Calculated properties

formula  symmetry  system  theory  remark  result
one additional B atom incorporated in an amorphous Ta$_{36}$Si$_{14}$N$_{50}$ matrix  -  average over simulation cells, zero-point energy not included  PBEsol on rescaled r2SCAN geometries  not checked against measurements; the glass itself settled at a saddle, which makes this unsure; for H in metallic glasses such barriers are mostly above the measured ones; a learned potential made the glass  activation energy of permeation (per atom, from α-rhombohedral B) 1.98 eV
hexagonal La2O3  P-3m1  Zr on La's site next to interstitial O, charge +1, on the O site with 6 La at 2.73 Å  r2SCAN  -  Bader charge of O (one atom 3.8 Å from the defect's centre) -1.36 e; Bader charge of O (one atom 4.5 Å from the defect's centre) -1.37 e; Bader charge of La (one atom 4.5 Å from the defect's centre) 2.09 e
non-crystalline InGaZnO$_{4}$  -  reaction Ga-O + NH3 → Ga-NH2 + H-O of one molecule with one Ga-O bond, in the product, for one typical 1.84 Å Ga–O bond, with the attacked Ga bonded to 4 O and the leaving O to 2 Ga and 1 Zn at 111° and 113° to the bond  r2SCAN+rVV10  a learned potential made the glass; other bonds change too; the attacked bond doesn't fully break  Bader charge of the attacked Ga 1.91 e; Bader charge of the leaving O -1.29 e; Bader charge of the molecule's N -1.39 e; Bader charge of the transferred H 0.60 e
Si-Si bond cleavage in Si(SiH$_{3}$)(OH)$_{2}$-SiH$_{3}$ (a cluster model of silicon) by OH⁻ in aqueous solution  -  no extra explicit H2O, [etchant] = 1 M, associative mechanism  ωB97M-V/SMD//B3LYP-D4  this method missed its lab check; with so few waters the barrier may be far off  gas-phase electronic part of the Gibbs energy barrier at 25 °C 15.2 kJ/mol; continuum solvation part of the Gibbs energy barrier at 25 °C 30.2 kJ/mol; zero-point part of the Gibbs energy barrier at 25 °C 0.7 kJ/mol; thermal enthalpy part of the Gibbs energy barrier at 25 °C -4.1 kJ/mol; entropic (-TΔS) part of the Gibbs energy barrier at 25 °C 10.3 kJ/mol
clean (111) surface of copper  -  N atom (bonded to 2 C and Si, and to Cu of the surface) of intact adsorbed SiH2(NEt2)2, at a coverage of 0.67/nm²  RPBE ΔSCF on r2SCAN+rVV10 geometries  its lab check passed, but had no case like this  core-level N 1s binding energy (from the Fermi level, calibrated to one measured line) 398.66 eV
hydroxylated (101) surface of α-cristobalite SiO$_{2}$, 4.9 OH nm⁻², all single silanols  -  reaction O-AlMeCl* + NH3 → O-AlCl(NH2)* + CH4 (co-reactant's ligand exchange; following O-H* + AlMe2Cl → O-AlMeCl* + CH4; the grafted Al is bonded to one O and one OH of the surface), cell cross-section 1.63 nm² parallel to the surface  transition-state theory on ωB97M-V//r2SCAN+rVV10 with a CCSD(T) cluster correction  r2SCAN+rVV10 missed its lab check on barriers  log10 of the rate of crossing the barrier in s⁻¹ (from the gas at 1 Torr, per free site, 300 °C) -1.2; log10 of the rate of crossing the barrier in s⁻¹ (from the gas at 1 Torr, per free site, 400 °C) -0.8; log10 of the rate constant of crossing the barrier in s⁻¹ (from the adsorbed state, 100 °C) -7.0; log10 of the rate constant of crossing the barrier in s⁻¹ (from the adsorbed state, 200 °C) -3.0; log10 of the rate constant of crossing the barrier in s⁻¹ (from the adsorbed state, 300 °C) -0.5; log10 of the rate constant of crossing the barrier in s⁻¹ (from the adsorbed state, 400 °C) 1.3
monoclinic ZrO$_{2}$  -  Fe at the Zr position (Fe$_\text{Zr}$), spin magnetic moments of 5 and 4 μB in charge states +1 and 0, respectively  DD-r2SCAN  the spin is unsure; a lower electronic state was found; such values missed their lab check  vertical emission energy if radiative (electron capture at charge +1) 3.47 eV
(110)-oriented GaP surface, otherwise free of adsorbates  -  reaction H* + H* → H2(g) (recombinative desorption) at two bonded surface atoms (Ga-H and P-H), calculated in a cell of 1.25 square nanometers  r2SCAN+rVV10  its k-points omit Γ, so the gap may be too wide  highest occupied level of the slab (before the step, relative to vacuum) -5.72 eV; lowest unoccupied level of the slab (before the step, relative to vacuum) -3.80 eV; highest occupied level of the slab (after the step, with any gaseous product gone, relative to vacuum) -5.80 eV
gas-phase dissociation LaCl2(NEt2) → LaCl2 + NEt2  -  -  ωB97M-V//ωB97X-D3(BJ)  not checked against measurements  bond dissociation energy at 0 K 3.79 eV
RuO4 adsorbed on GaN(0001), with NH2 on three in four of the top Ga atoms and NH3 on the rest  -  coverage 0.95 per nm², intact  r2SCAN+rVV10  not checked against measurements; the gap nearly closes, so it's sensitive to the cell and method; the slab has an unscreened polarization field  adsorption energy (negative if bound) -0.47 eV
CH$_{3}$CH(CH$_{3}$)OH* dissociation to CH$_{3}$CH(CH$_{2}$)OH* + H* on F/Mo(110) with 10.7 F atoms/nm²  -  1.12 nm² of surface per periodic cell  rev-vdW-DF2  the layer has a lower arrangement that the search missed; the layer rearranges into a higher form than its reference, and a lower one may exist  C-H distance in the transition state (breaking bond) 1.60 Å; magnitude of the transition state's imaginary frequency (rigid slab) 953 cm-1; net Bader charge on the adsorbate in the transition state -0.22 e; zero-point correction to the forward barrier -0.17 eV
a Si vacancy near the interface of SiO2 on 4H-SiC(1-100)  -  3.8 Å into the 4H-SiC from interface 2, at a site bonded to 4 C  TASK  one site in one model; shallow levels aren't counted; the defect moves or rebonds away from this site  stable charge with the Fermi level at the VBM of 4H-SiC 2 e; stable charge with the Fermi level at the CBM of 4H-SiC -3 e
an O vacancy near the interface of Al2O3 on 4H-SiC(0001)  -  0.8 Å into the amorphous Al2O3 from interface 1, the Si face, (0001), of 4H-SiC against Al2O3, total charge +2, reaction: H in the O vacancy + H on a nearby anion → the vacancy + H2  HSE06 + transition-state theory with a kT/h prefactor  one path at one site in one model; not checked against measurements  log10 of the zero-point-corrected forward rate per second (at 125 °C) 4.3; log10 of the zero-point-corrected forward rate per second (at 400 °C) 8.1; log10 of the zero-point-corrected reverse rate per second (at 125 °C) 8.6; log10 of the zero-point-corrected reverse rate per second (at 400 °C) 10.6
Mo(CO)6 adsorbed on the hydroxylated bixbyite In2O3 (111) surface (3.4 bridging OH nm⁻²)  -  intact molecule, surface coverage 0.56 nm^-2  rev-vdW-DF2//r2SCAN+rVV10  not checked against measurements  adsorption energy (negative if bound) -0.52 eV
CaF2  Fm-3m  (100) surface, fluorite-type structure, 16.3 Å slab, relaxed in the 1×1 cell, a cut that shares one atomic plane's atoms between the two sides, with F outermost on both sides  r2SCAN  may depend on the slab's thickness; on a k-mesh that may miss the band edges  calculated band gap of the slab (with its surface states) 6.90 eV
gas-phase oxidative addition CuCp + SiH4 → CuH(SiH3)Cp  -  -  ωB97M-V//ωB97X-D3(BJ)  -  Eckart tunneling factor at the highest transition state (100 °C, triplet path) 1.1; Eckart tunneling factor at the highest transition state (200 °C, triplet path) 1; Eckart tunneling factor at the highest transition state (300 °C, triplet path) 1; Eckart tunneling factor at the highest transition state (400 °C, triplet path) 1
hydroxylated rutile SnO$_{2}$(110) bearing 4.7 terminal and 4.7 bridging OH nm⁻², in which Br has replaced 4.7 OH nm⁻²  -  simulation cell with a 1.29 nm² cross-section parallel to the surface  r2SCAN+rVV10  sensitive to the slab's thickness  mean Bader charge before the modification (surface Sn bonded to 1 Br of the added atoms) 2.60 e; mean Bader charge after the modification (surface Sn bonded to 1 Br of the added atoms) 2.47 e; mean length of the intact back bonds to O before the modification (surface Sn bonded to 1 Br of the added atoms) 2.078 Å; mean length of the intact back bonds to O after the modification (surface Sn bonded to 1 Br of the added atoms) 2.076 Å
orthorhombic Ni$_{2}$Si  Pnma, orthorhombic  diffusion of interstitial Cu, c > a > b  PBEsol on r2SCAN geometries  not checked against measurements  migration barrier (along [010]) 0.48 eV; migration barrier (in all three dimensions) 0.66 eV; solution energy at the highest saddle (against bulk Cu) 4.20 eV
HBr-treated TiO$_{2}$ anatase (001) (bare before treatment, 1.6 HBr/nm² adsorbed)  -  removal of one surface atom as H2O(g), simulation cell with a 1.28 nm² cross-section parallel to the surface  r2SCAN+rVV10  not checked against measurements; a rebuilt layer, which a real surface needn't reach; an upper bound; the starting surface has a lower form  removal energy (at the easiest site found, with any ligands taken from the surface) 1.64 eV
a shorted capacitor of polar (Pca21) Hf0.5Zr0.5O2 (001) between Ti-ended TiN(111) electrodes  -  8 cation planes thick, ordered alloy, rock-salt TiN strained to fit the film, abrupt single-domain model, polarization counted from cubic fluorite, with 1/2 O removed and 1/2 N added for each outermost cation at its top interface, polarized toward the top interface, planes counted from the interface that the polarization points away from  r2SCAN+rVV10  not checked against measurements; the film became distorted at an interface  out-of-plane polar cation-anion offset in cation plane 2 0.26 Å; out-of-plane polar cation-anion offset in cation plane 3 0.27 Å; out-of-plane polar cation-anion offset in cation plane 4 0.27 Å; out-of-plane polar cation-anion offset in cation plane 5 0.27 Å; out-of-plane polar cation-anion offset in cation plane 6 0.27 Å; out-of-plane polar cation-anion offset in cation plane 7 0.18 Å
Si/Ce co-doped tetragonal Hf$_{0.5}$Zr$_{0.5}$O$_{2}$ (P42/nmc) with 6.25% Si and 6.25% Ce on the cation sites  -  fully relaxed, single Hf$_{14}$Zr$_{14}$Si$_{2}$Ce$_{2}$O$_{64}$ SQS  HSE06 on r2SCAN+rVV10 geometries  not checked against measurements; the tetragonal cell is distorted, and is tetragonal only on average  highest filled level relative to the polar Pca21 phase's (aligned at the anions) -0.12 eV; lowest empty level relative to the polar Pca21 phase's (aligned at the anions) -0.22 eV
dissociation RuCl4* → RuCl3* + Cl* on the mixed Ru/Si-terminated RuSi(110) surface (CsCl structure) precovered with 7.2 CH3 per nm²  -  in-plane cell area 0.97 nm²  harmonic transition-state theory on r2SCAN+rVV10//rev-vdW-DF2  the same calculation in rev-vdW-DF2 missed its lab check on clean surfaces' barriers; the saddle has no imaginary mode on a rigid slab; the surface itself rearranges; the layer rearranges into a higher form than its reference, and a lower one may exist; may be too fast, as any rise to the separated fragments isn't counted; may be bound too weakly, as this method favours another spin  log10 of the reaction probability per collision from the gas (300 °C, if the layer doesn't block it) 0.0
amorphous Al$_{2}$O$_{3}$ capped with amorphous ZrO$_{2}$  -  Al atom (bonded to 5 O at 1.78 to 1.96 Å; 3.5 Å from the defect's centre; 2.3 Å into the amorphous Al2O3 from the interface) at interstitial H (charge +1; 1.8 Å into the amorphous Al2O3 from the interface) in a stack  PBEsol ΔSCF on HSE06 geometries  atoms' shifts narrowly missed their lab check; one small model of the interface; the frozen core made Al's shifts 12% off in test molecules  core-level Al 2p binding-energy shift (relative to the mean line inside the amorphous Al2O3 without the defect) 0.35 eV; initial-state part of the Al 2p shift (relative to the mean line inside the amorphous Al2O3 without the defect) 0.47 eV; final-state (screening) part of the Al 2p shift (relative to the mean line inside the amorphous Al2O3 without the defect) -0.12 eV
cobalt thermal ALD on the Co(0001) surface by alternating CoCl2 and (CH3)2NNH2 pulses  -  doses: 10 Pa for 2 s then 100 Pa for 10 s, with 5 s purges  a mean-field microkinetic model on rev-vdW-DF2 (worse than guessing on published processes)  this model missed its lab check; growth may be false or begin too cold, as the functionals may put it too far downhill; no growth of Co, with solid CoCl2 favoured; growth may be false, as a reactant would probably just condense  net Co growth per cycle (200 °C) 0.00 atoms/nm²
cubic TiN  Fm$\bar{3}$m, cubic  step B, running along a close-packed row and exposing a triangular microfacet, on the titanium-terminated (111) surface, (332) vicinal surface, unreconstructed, single-layer step, terrace 13.8 Å, lowest-energy edge termination in PBEsol at midway chemical potentials, lowest-coordinated atom Ti with 3 neighbours, nonstoichiometric with +0.67 N per period w.r.t. bulk and terraces  RPBE on rescaled PBEsol geometries  the same calculation in r2SCAN+rVV10 missed its lab check; the unreconstructed terrace may be unstable against steps  step formation energy per period (chemical potentials midway between the pure elements' limits) -532 meV; step formation energy per length (chemical potentials midway between the pure elements' limits) -175.7 meV/Å; step formation energy per period (Ti-rich, at pure Ti's chemical potential) 491 meV; step formation energy per period (N-rich, at pure N's chemical potential) -1555 meV
monoclinic HfO$_{2}$  P2$_{1}$/c, monoclinic  Sn–Li defect pair (Sn$_\text{Hf}$–Li$_\text{i}$), total magnetic moment 1 μB for q = 0 and 0 μB for q = -1, metastable configuration at q = 0  HSE06 + one-dimensional multiphonon theory  one charge is never the lowest (negative U); such values missed their lab check badly, and real capture can be far faster  direct multiphonon capture cross-section at 300 K (electron capture at charge 0) 3.2e-15 cm²; direct multiphonon capture cross-section at 150 K (electron capture at charge 0) 3.1e-15 cm²; direct multiphonon capture cross-section at 450 K (electron capture at charge 0) 3.7e-15 cm²; direct multiphonon capture coefficient at 300 K (electron capture at charge 0) 3e-08 cm³/s; activation energy of the capture cross-section near 300 K (electron capture at charge 0) 0.01 eV
Ga/V co-substituted anatase TiO$_{2}$ with 1 Ga and 1 V on the Ti sublattice per 16 f.u.  -  lowest in energy of the arrangements tried, cell shape and volume relaxed, space group P1, parent anatase cell axes with a ≤ b  LDA  not checked against measurements  lattice constant a 3.728 Å; lattice constant b 3.741 Å; lattice constant c 9.472 Å; volume per formula unit 33.02 Å³; largest deviation of a cell angle from 90° 0.3 degrees
amorphous In-Ga-O with In:Ga = 1:5  -  In atom (bonded to 5 O; 2.90 Å from the defect) at interstitial H (charge -1; as H on metal; nearest metals Ga at 1.6 Å, Ga at 2.1 Å, In at 2.9 Å, Ga at 3.0 Å and Ga at 3.0 Å)  HSE06 on r2SCAN geometries  such values missed their lab check, which had only other elements; a learned potential made the glass; usually not the lowest form at this charge  quadrupole coupling C_Q of ¹¹⁵In 361 MHz
near-interface C_O in a-SiO$_{2}$/a-InGaZnO$_{4}$ (model 2)  -  d$_{int}$ = 3.4 Å (in a-InGaZnO$_{4}$, from interface #2)  TASK  one site in one model; one charge is only metastable; the glass itself may hold the carrier; the defect moves or rebonds away from this site; includes a wider rearrangement of the stack; an unsure charge correction; its depth differs with its charge; the same calculation in HSE06 missed its lab check  transition level above valence band of amorphous InGaZnO4 (+6/+5) 2.51 eV
RhSi  Pnma  antisite disorder, long-range order parameter 0.50, where 1 is ordered and 0 random  r2SCAN on PBEsol geometries  the lattice partly rebuilt itself on relaxing; a cell changed shape, which a film might not allow; not fully relaxed  density of states at the Fermi level 0.35 states/(eV atom); energy above the perfect crystal 0.286 eV/atom
reaction Ru(Me-amd)2(CO)2* → Ru(CH3NC(CH3)NCH2)(Me-amd)(CO)2* + H* on Al-terminated RuAl(100) precovered with 14.9 Al per nm²  -  1.61 nm² cell, Me-amd: N,N'-dimethylacetamidinate  rev-vdW-DF2  this method missed its lab check on clean surfaces' barriers; the surface itself rearranges; the layer is metastable  activation barrier from the adsorbed reactant 1.53 eV; energy of the transition state relative to the gas-phase reactant -0.70 eV
AlI$_{2}$/Ni$_{2}$Al$_{3}$(10$\bar{1}$1) (Al-terminated)  -  -  rev-vdW-DF2  this method missed its lab check; some starts fell apart, so it may be short-lived  formation energy (against Al(s), HI(g) and H2(g)) -3.50 eV